First-principles data

Al5As2Sb3 (R-3m, no. 166)
functional: DFT-r2SCAN
average volume per atom: 21.3 Å³/atom

strontium gallium arsenide SrGaAs (P3m1, no. 156)
functional: revTPSS
remark: doubtful: the gap is so narrow that the bands may be inverted
hole conductivity effective mass (directional harmonic mean): 0.277 m_0

HgPb3SeTe3 (Amm2, no. 38)
functional: BLYP
remark: doubtful: it relaxed to a cell whose proportions differ from the given one's by over 8%
average volume per atom: 39.7 Å³/atom

NiAuIn4 intermetallic (P4/mmm, no. 123)
functional: DFT-PBEsol
average volume per atom: 21.1 Å³/atom

molybdenum nitride MoN2 (P-6m2, no. 187)
functional: DFT-HSE06
calculated Eg: 1.27 eV

AlAs3BGa (Imm2, no. 44)
functional: DFT-HSE06
calculated direct band gap: 1.489 eV

BGa3P4 (R3m, no. 160), -2% axial strain in the [0001] direction
functional: GFN1-xTB (tight binding)
average volume per atom: 19.8 Å³/atom

PdPtS2 (I4122)
functional: TM
E_form: -0.33 eV per atom

Sr6ZrO8 (Fm-3m), at 2 GPa
functional: SCAN+rVV10
calculated direct band gap: 4.340 eV

LaRuIn5 intermetallic (P4/mmm, no. 123)
functional: DFT-PBEsol
average volume per atom: 23.5 Å³/atom

AlAsInP (R3m, no. 160)
functional: PBEsol+D3(BJ)
average volume per atom: 23.4 Å³/atom

Y3Ni2Cu intermetallic (P4/mmm, no. 123)
functional: SCAN
DOS near EF (about ±0.2 eV): 0.667 states/eV per atom

Ag3FO4S (P-43m, no. 215)
functional: DFT-HSE06
length of lattice vector a: 5.056 Å
ρ: 5.635 g/cm³
mean nearest-neighbour distance: 1.942 Å
distance from oxygen to the closest atom in its first coordination shell: 1.479 Å
distance from O to its farthest first-shell neighbor: 1.479 Å

TaNi5 intermetallic (P-62m, no. 189)
functional: DFT-r2SCAN
average volume per atom: 11.5 Å³/atom

PdAgC4N4 (Cmcm)
functional: r2SCAN+rVV10
average volume per atom: 17.3 Å³/atom

TiAuAl2 intermetallic (P4/mmm, no. 123)
functional: r2SCAN+rVV10
DOS near EF (about ±0.2 eV): 0.434 states/eV per atom
average band velocity magnitude at EF: 5.287 10⁵ m/s